Simulation summary

compound; space group; theory; result
LuMnF7; P21/m; r2SCAN+U; "electrons per atom (filled shells, Lu 5d) 0.9; band centre from the valence band top (filled shells, Lu 5d) -2.96 eV; electrons per atom (filled shells, Lu 4f) 14; band centre from the valence band top (filled shells, Lu 4f) -0.53 eV; electrons per atom (filled shells, Mn 3d) 4.5; band centre from the valence band top (filled shells, Mn 3d) -3.85 eV"
Tl3BiSn2Te6; C2/m; r2SCAN+rVV10; "electrons per atom (filled shells, Tl 6s) 1.8; band centre from the Fermi level (filled shells, Tl 6s) -5.05 eV; electrons per atom (filled shells, Tl 6p) 1.2; electrons per atom (filled shells, Bi 6s) 2.0; band centre from the Fermi level (filled shells, Bi 6s) -10.90 eV; electrons per atom (filled shells, Bi 6p) 2.6"
LaNi₂Zn; R3̄m, #166; r²SCAN; "electrons per atom (filled shells, Zn 3d) 9.9; band centre from the Fermi level (filled shells, Zn 3d) -7.32 eV"
LaCoAl₂; Cmcm, #63; r²SCAN; "electrons per atom (filled shells, La 5d) 2.4; band centre from the Fermi level (filled shells, La 5d) -2.58 eV; electrons per atom (filled shells, La 4f) 0.2; band centre from the Fermi level (filled shells, La 4f) -1.58 eV; electrons per atom (filled shells, Co 3d) 8.0; band centre from the Fermi level (filled shells, Co 3d) -1.74 eV"
YRh₄Sn; F4̄3m, #216; r²SCAN; "electrons per atom (filled shells, Y 4d) 2.2; band centre from the Fermi level (filled shells, Y 4d) -2.57 eV; electrons per atom (filled shells, Rh 4d) 8.3; band centre from the Fermi level (filled shells, Rh 4d) -2.46 eV; electrons per atom (filled shells, Sn 5s) 1.4; band centre from the Fermi level (filled shells, Sn 5s) -7.86 eV"
Hf₃B₂Bi; P6₃/mmc, #194; r²SCAN; "electrons per atom (filled shells, Bi 6p) 3.4; band centre from the Fermi level (filled shells, Bi 6p) -3.10 eV"
CaLaY₂; R3̄m, #166; r²SCAN; "electrons per atom (filled shells, La 5d) 2.5; band centre from the Fermi level (filled shells, La 5d) -0.94 eV; electrons per atom (filled shells, La 4f) 0.1; band centre from the Fermi level (filled shells, La 4f) -0.52 eV; electrons per atom (filled shells, Y 4d) 2.0; band centre from the Fermi level (filled shells, Y 4d) -0.80 eV"
La₁₁Pd₄Ga₉; Cmmm, #65; r²SCAN; "electrons per atom (filled shells, Ga 4s) 1.2; band centre from the Fermi level (filled shells, Ga 4s) -5.96 eV; electrons per atom (filled shells, Ga 4p) 2.0; band centre from the Fermi level (filled shells, Ga 4p) -1.59 eV"
CrSbSe₂; R3̄m, #166; r²SCAN; "electrons per atom (filled shells, Cr 3d) 4.8; band centre from the Fermi level (filled shells, Cr 3d) -2.49 eV; electrons per atom (filled shells, Sb 5s) 1.9; band centre from the Fermi level (filled shells, Sb 5s) -8.89 eV; electrons per atom (filled shells, Sb 5p) 2.8; band centre from the Fermi level (filled shells, Sb 5p) -2.82 eV"
ordered Zr₀.₅Ti₀.₅Ga₃; P4/mmm, #123; r²SCAN; "electrons per atom (filled shells, Zr 4d) 3.3; band centre from the Fermi level (filled shells, Zr 4d) -3.03 eV; electrons per atom (filled shells, Ti 3d) 3.0; band centre from the Fermi level (filled shells, Ti 3d) -2.25 eV; electrons per atom (filled shells, Ga 4s) 1.1; band centre from the Fermi level (filled shells, Ga 4s) -6.93 eV"
TiAl3-type Pd₃In; -; r²SCAN; "electrons per atom (filled shells, Pd 4d) 9.4; band centre from the Fermi level (filled shells, Pd 4d) -2.56 eV; electrons per atom (filled shells, In 5s) 1.1; band centre from the Fermi level (filled shells, In 5s) -6.14 eV; electrons per atom (filled shells, In 5p) 1.9; band centre from the Fermi level (filled shells, In 5p) -3.58 eV"
NbAuGa; P2₁/m, #11; r²SCAN; "electrons per atom (filled shells, Nb 4d) 4.3; band centre from the Fermi level (filled shells, Nb 4d) -1.99 eV; electrons per atom (filled shells, Au 5d) 9.6; band centre from the Fermi level (filled shells, Au 5d) -4.98 eV; electrons per atom (filled shells, Ga 4s) 1.1; band centre from the Fermi level (filled shells, Ga 4s) -6.95 eV"
Ce₃PdPt₂InSn₂; Amm2, #38; r²SCAN; "electrons per atom (filled shells, Sn 5s) 1.3; band centre from the Fermi level (filled shells, Sn 5s) -7.61 eV; electrons per atom (filled shells, Sn 5p) 2.7; band centre from the Fermi level (filled shells, Sn 5p) -2.73 eV"
RaCe₂EuO₆; Pmc2₁, #26; r²SCAN; "electrons per atom (filled shells, Eu 4f) 6.7; band centre from the Fermi level (filled shells, Eu 4f) -0.32 eV; electrons per atom (filled shells, O 2p) 4.8; band centre from the Fermi level (filled shells, O 2p) -3.83 eV"
Sr₅B₄TeO₁₄; P4/mnc, #128; r²SCAN; "electrons per atom (filled shells, O 2p) 5.1; band centre from the valence band top (filled shells, O 2p) -2.49 eV"
FrSrAs; P4/nmm, #129; r2SCAN+rVV10; "electrons per atom (filled shells, As 4s) 1.8; band centre from the valence band top (filled shells, As 4s) -8.72 eV; electrons per atom (filled shells, As 4p) 4.9; band centre from the valence band top (filled shells, As 4p) -0.60 eV"
U₂Nb₃Ge₄; Pnma, #62; r²SCAN; "electrons per atom (filled shells, Ge 4s) 1.2; band centre from the Fermi level (filled shells, Ge 4s) -8.95 eV; electrons per atom (filled shells, Ge 4p) 2.7; band centre from the Fermi level (filled shells, Ge 4p) -3.01 eV"
CaZnP₁₄; Pnma, #62; r²SCAN; "electrons per atom (filled shells, Zn 3d) 10; band centre from the valence band top (filled shells, Zn 3d) -6.70 eV; electrons per atom (filled shells, P 3p) 3.5; band centre from the valence band top (filled shells, P 3p) -3.85 eV"
LaY₃Ni₈; R3m, #160; r²SCAN; "electrons per atom (filled shells, Ni 3d) 8.8; band centre from the Fermi level (filled shells, Ni 3d) -1.89 eV"
Ca₂₀Ge₉Si₃O₄₄; P1, #1; r²SCAN; "electrons per atom (filled shells, O 2p) 5.2; band centre from the valence band top (filled shells, O 2p) -1.90 eV"
TlSr₄Fe₂O₉; Fmm2, #42; r2SCAN+U; "electrons per atom (filled shells, Tl 6s) 0.9; band centre from the Fermi level (filled shells, Tl 6s) -5.45 eV; electrons per atom (filled shells, Tl 6p) 0.8; band centre from the Fermi level (filled shells, Tl 6p) -2.66 eV; electrons per atom (filled shells, Fe 3d) 5.7; band centre from the Fermi level (filled shells, Fe 3d) -6.05 eV"
TiPdCuZn; F-43m; r²SCAN; "electrons per atom (filled shells, Ti 3d) 3.0; band centre from the Fermi level (filled shells, Ti 3d) -2.03 eV; electrons per atom (filled shells, Pd 4d) 9.3; band centre from the Fermi level (filled shells, Pd 4d) -3.82 eV; electrons per atom (filled shells, Cu 3d) 9.7; band centre from the Fermi level (filled shells, Cu 3d) -3.34 eV"
Ti6VNi5; P2/m; r²SCAN; "electrons per atom (filled shells, Ti 3d) 3.0; band centre from the Fermi level (filled shells, Ti 3d) -2.05 eV; electrons per atom (filled shells, V 3d) 4.0; band centre from the Fermi level (filled shells, V 3d) -1.72 eV; electrons per atom (filled shells, Ni 3d) 8.8; band centre from the Fermi level (filled shells, Ni 3d) -2.53 eV"
Zn3In2O6; R3m; r²SCAN; "electrons per atom (filled shells, Zn 3d) 9.9; band centre from the valence band top (filled shells, Zn 3d) -4.39 eV; electrons per atom (filled shells, In 5s) 0.5; band centre from the valence band top (filled shells, In 5s) -5.17 eV; electrons per atom (filled shells, In 5p) 0.7; band centre from the valence band top (filled shells, In 5p) -3.57 eV"
Sc₄Pd₃Cu; P4/mmm, #123; r²SCAN; "electrons per atom (filled shells, Sc 3d) 1.8; band centre from the Fermi level (filled shells, Sc 3d) -2.30 eV; electrons per atom (filled shells, Pd 4d) 9.3; band centre from the Fermi level (filled shells, Pd 4d) -3.74 eV; electrons per atom (filled shells, Cu 3d) 9.7; band centre from the Fermi level (filled shells, Cu 3d) -3.34 eV"
La₃BiNSe; P2₁/m, #11; r2SCAN+rVV10; "electrons per atom (filled shells, La 5d) 1.7; band centre from the Fermi level (filled shells, La 5d) -2.79 eV; electrons per atom (filled shells, La 4f) 0.2; band centre from the Fermi level (filled shells, La 4f) -2.31 eV; electrons per atom (filled shells, Bi 6s) 1.6; band centre from the Fermi level (filled shells, Bi 6s) -10.68 eV"
SrGa₂GeO₆; C2/c, #15; r²SCAN; "electrons per atom (filled shells, Ge 4p) 1.0; band centre from the valence band top (filled shells, Ge 4p) -4.14 eV; electrons per atom (filled shells, O 2p) 5.0; band centre from the valence band top (filled shells, O 2p) -2.12 eV"
15R-carborundum; -; r²SCAN; "electrons per atom (filled shells, Si 3p) 2.0; electrons per atom (filled shells, C 2p) 3.8; band centre from the valence band top (filled shells, C 2p) -3.67 eV"
Ag₃InCl₆; P2₁/c, #14; r²SCAN; "electrons per atom (filled shells, Ag 4d) 9.9; band centre from the valence band top (filled shells, Ag 4d) -1.72 eV; electrons per atom (filled shells, In 5s) 0.8; band centre from the valence band top (filled shells, In 5s) -7.25 eV; electrons per atom (filled shells, In 5p) 1.4; electrons per atom (filled shells, Cl 3p) 5.5"
K₃Rh(C₂O₄)₂Cl₂·4H₂O; C2/m, #12; r²SCAN; "electrons per atom (filled shells, C 2p) 1.9; band centre from the valence band top (filled shells, C 2p) -6.91 eV; electrons per atom (filled shells, O 2p) 4.8; band centre from the valence band top (filled shells, O 2p) -4.06 eV; electrons per atom (filled shells, Cl 3p) 5.5; band centre from the valence band top (filled shells, Cl 3p) -2.41 eV"
LaSnF₇; P2₁/c, #14; r²SCAN; "electrons per atom (filled shells, Sn 5p) 0.6; band centre from the valence band top (filled shells, Sn 5p) -3.08 eV; electrons per atom (filled shells, F 2p) 5.6; band centre from the valence band top (filled shells, F 2p) -1.31 eV"
La₅Al₂Sn₂; Cmce, #64; r²SCAN; "electrons per atom (filled shells, La 5d) 2.0; band centre from the Fermi level (filled shells, La 5d) -1.31 eV; electrons per atom (filled shells, La 4f) 0.1; band centre from the Fermi level (filled shells, La 4f) -0.77 eV; electrons per atom (filled shells, Al 3p) 2.3; band centre from the Fermi level (filled shells, Al 3p) -1.04 eV"